Crystal; System; Method; Remark; Lower limit of log10 of the uptake rate on bare Si over that on SiOCH (400 °C); Lower limit of log10 of the uptake rate on bare Si over that on SiOCH (500 °C); Lower limit of log10 of the uptake rate on bare Si over that on SiOCH (600 °C); Upper limit of log10 of the uptake rate on bare Si over that on SiOCH (400 °C); Upper limit of log10 of the uptake rate on bare Si over that on SiOCH (500 °C); Upper limit of log10 of the uptake rate on bare Si over that on SiOCH (600 °C)
bare Si(100), with buckled dimers (p(2×2)) versus methylated amorphous SiO2 (a model of SiOCH), with 2.8 Si-CH3 and 1.4 OH per nm²; initial uptake of PH3 with no inhibitor, precursor at 10 Pa; transition-state theory on optB88-vdW//r2SCAN+rVV10 (no better than guessing on published processes); "r2SCAN+rVV10 missed its lab check on sticking probabilities; first steps on ideal surfaces, not a film's selectivity; one patch of a glass that a learned potential made; the limits are for a further step that takes 1 s or no time; the slab may have a lower form; this approach missed its lab check on selectivity; uptake on bare Si may be too low"; 19.4; 15.2; 12.0; 21.3; 18.9; 17.0